Computed values

Crystal  Space group  Case  expt.  Functional  Electron effective mass [electron masses]
HfGeO4  Cmmm  -  -  DFT (r2SCAN)  0.37
ordered Na$_{0.5}$Li$_{0.5}$S  P3m1, No. 156  -  -  TPSS  0.48
Cl$_{5}$Rb$_{3}$Zn  I4/mcm, No. 140  -  -  DFT-PBEsol  0.42
Li2NbSbO6  R-3  -  -  WC  0.70
KBSi2O6  P212121  +3% uniaxial strain along [001], other dimensions held  -  DFT (r2SCAN)  0.52
ordered Ca$_{0.5}$Ba$_{0.5}$HfO$_{3}$  Amm2, No. 38  -  -  DFT (r2SCAN)  0.62
Al$_{7}$As$_{2}$P$_{3}$Sb$_{2}$  R3m, No. 160  -  -  DFT (r2SCAN)  0.35
F$_{5}$MgSb  P2$_{1}$/c, No. 14  +1.6% biaxial strain in the (010) plane, other dimensions held  -  DFT-PBE  0.92
BrCl$_{2}$Cs$_{3}$  Immm, No. 71  -3.6% uniaxial strain along [100], other dimensions held  -  DFT-PBE  0.40
SiO2  P6222  -1.2% biaxial strain in the (10-10) plane  SiO2 (amorphous): electron mass 0.5 m_e (film, tunnelling effective mass, thermally grown thin oxide, Fowler-Nordheim tunnelling)  DFT (r2SCAN)  0.53
Ag$_{3}$LiO$_{2}$  Ibam, No. 72  +3.38% shear strain between [010] and [001]  -  DFT-PBEsol  1.73
As$_{4}$Au$_{3}$La$_{3}$  I-43d, No. 220  -  -  DFT (r2SCAN)  0.20
AlO$_{6}$Sc$_{3}$  Cm, No. 8  -  -  DFT (LDA)  1.57
PbMgSSe  R3m  -  -  DFT-PBEsol  0.50
O$_{6}$SnSr$_{2}$Ti  I4/m, No. 87  -0.75% uniaxial strain along [001]  -  DFT (LDA)  0.59
CdHgZn3S5  R3m  -0.75% biaxial strain in the (11-20) plane  -  DFT-PBEsol  0.12